DFT results

DD-RSH-CAM+SOC gives hexagonal O3Y2 [#164] a calculated band gap of 7.12 eV. When O3Y2 (Ia-3) is measured, the band gap is 5.6 eV (approximate).